## TaBiO₄ [P-1], interstitial Co
the study of a defect (r²SCAN, against HSE06's band edges) results
mid-gap defect formation energy in the most favourable chemical-potential limit: 1.11 eV
E_f(Co_i) at EF = E_VBM + Eg/2 with μ_Co at its elemental value: 1.10 eV

## Al₃MoTm₂ [R-3m]
DFT (r2SCAN) results
heat of formation: -0.45 eV per atom

## NiBiO₃ [P2₁/c]
DFT (r2SCAN) results
ρ_calc: 9.32 g cm⁻³
energy relative to the most stable decomposition products: 36 meV/atom
E_coh per atom: 4.23 eV per atom
electronic density of states at the Fermi level N(EF): 0.03 per eV per atom

## Nb₁₄S₅ [Pnma], (103) surface plane
DFT (r2SCAN) results
WF: 3.77 eV

## InZr₈ [Cmcm]
r²SCAN+rVV10 results
remark: 46% if the elements aren't told apart
dominant facet family's share of the equilibrium crystal shape (ECS) area: 27 %

## Li5SbO5 [C2/m]
DFT (r2SCAN) results
computed bandgap energy: 3.85 eV

## TaTe₂Cl₆ [P-1], neutral vacancy on the Te sublattice
r²SCAN+rVV10 results
change in total cell magnetization due to one vacancy: 0.00 μB

## Fe₂Sr₃TeO₉ [C2/m]
hybrid DFT (HSE06) results
computed minimum direct band gap: 3.97 eV

## GaNi₄La₂Si₃ [P4mm]
DFT (r2SCAN) results
atomic volume: 16.6 A^3/atom

## K2CuP [Cmcm]
r²SCAN+rVV10 results
heat of formation: -0.43 eV per atom

## Be₃Co₄Ti [P4/mmm], (111) surface plane, nonmagnetic calculation
DFT (r2SCAN) results
surface energy per unit area: 2.97 J/m²

## kutnohorite CaMnC₂O₆
r²SCAN+U results
atomic volume: 11.2 A^3/atom